With LDA, we obtain for In₂SeS (P6̄m2) a lowest optical phonon at the zone centre (negative if imaginary) of 18.67 cm⁻¹.
Calculations on K₂TaNbO₆ (R3m) ((0001) in-plane biaxial strain of +3%) with PW91 yield an energy relative to the unstrained cell of 19.35 meV/atom and a mean in-plane stress, positive in tension of 7.378 GPa.
Calculations on SnGe (P6₃mc) (ε_[0001] = +1.2%, uniaxial) with MACE-MPA-0 (machine-learned potential) yield an energy relative to the unstrained cell of 1.167 meV/atom and a uniaxial stress, positive in tension of 1.068 GPa.
Calculations on Sn4S2SeTe (Pm) (-1.5% biaxial strain in the (001) plane) with LDA yield a volume of 25.3 Å³ per atom.
With LDA, we obtain for MnI₂ (C2/m) (ε_[010] = +0.8%, uniaxial) a volume of 31.0 Å³ per atom.
With PBEsol, we obtain for a 2D sheet of NbVS₂Se₂ (remark: doubtful) a largest spin moment on one atom of 0.530 μB.
With PBEsol, we obtain for In₂AlGaO₆ (R3) an electron effective mass of 0.23 electron masses.
With PBEsol, we obtain for alpha-WSi₂ a lowest optical phonon at the zone centre (negative if imaginary) of 263.6 cm⁻¹.
Calculations on CsGaS2-mC16 (C2/c) (+2.4% biaxial strain in the (001) plane, other dimensions held) with GLLB-SC yield a computed smallest direct gap of 5.528 eV.
Calculations on Fe₃Pd (P3̄m1) with EAM (force field) (remark: without LO-TO splitting) yield a highest zone-center phonon of 250 cm⁻¹.
With PBE, we obtain for Cd₃AlGaSnO₈ (Cm) (+2% biaxial (010) strain at constant perpendicular cell length) an energy relative to the unstrained cell of 9.610 meV/atom and a mean in-plane stress, positive in tension of 5.932 GPa.
Calculations on MgCoTe₂ (P4̄m2) with PBE (remark: not the ground state; doubtful) yield a spin polarisation near the Fermi level of -25.15 % and a largest spin moment on one atom of 1.169 μB.